Computed values

r2SCAN, calibrated run on FeB2 (Pnma), element: Fe finished: δIS(⁵⁷Fe) = 0.01 mm/s